At the r2SCAN level, orthorhombic MgPd<sub>8</sub>Al<sub>2</sub> (Immm) shows a bulk modulus of 152 GPa.
According to r²SCAN+rVV10, Rb2KLiTe2 (Ibam) has a formation energy of -1.19 eV/atom.
According to r2SCAN, Au7GeBi2 (P-4m2) has a states at the Fermi level of 0.39 per eV per atom.
At the r²SCAN+rVV10 level, orthorhombic La<sub>4</sub>RhSe<sub>3</sub> (Cmmm) shows a states at the Fermi level of 0.69 per eV per atom.
At the r2SCAN level, LiSr2La2RuO8 (Imm2) shows a net magnetic moment of 0.00 μB/atom.
At the r2SCAN level, orthorhombic MgNi<sub>2</sub>Sn<sub>2</sub> (Pmmn) (remark: metallic, and in good metals electrons carry most of the heat) shows a bulk over shear modulus of 1.89, a longitudinal sound speed of 4.88 km/s, a transverse sound speed of 2.71 km/s, a mean sound speed of 3.02 km/s, a Debye temperature of 349 K and a minimum lattice thermal conductivity of 0.86 W/(m K).
According to r2SCAN, melilite-type Y<sub>2</sub>Be<sub>2</sub>SiO<sub>7</sub> has a hole mass (in the ab plane) of 7.4 m_e and a hole mass (along c) of 6.1 m_e.
At the r2SCAN level, ThCu2 (P6/mmm) shows a states at the Fermi level per eV per atom of its element (Th 6d) of 1.01, a states at the Fermi level per eV per atom of its element (Th 5f) of 0.28 and a states at the Fermi level per eV per atom of its element (Cu 3d) of 0.087.
According to r²SCAN+rVV10, rhombohedral Y<sub>8</sub>Te<sub>4</sub>Se<sub>3</sub>S (R-3m) has a bulk modulus of 76 GPa.
According to r2SCAN, Ag6Zn5Ga (Cmmm) has a unscreened plasma energy of free electrons of 8.34 eV, a least unscreened plasma energy over polarisations of 8.14 eV, a lowest plasmon of 10.99 eV, a plasmonic quality −ε1/ε2 at 633 nm of 0.84, a sunlight absorbed by an opaque piece of 20 % and a daylight through a 10 nm film of 27 %.
According to r²SCAN+rVV10, C15H24CrN3 (R3) has an other spins edge below the valence band top of 0.90 eV and an other spins edge above the conduction band bottom of 0.86 eV.
According to r2SCAN, monoclinic Ba<sub>2</sub>Rh<sub>2</sub>Sn<sub>3</sub> (C2/m) has an electrons per atom (filled shells, Sn 5p) of 3.0 and a band centre from the Fermi level (filled shells, Sn 5p) of -2.83 eV.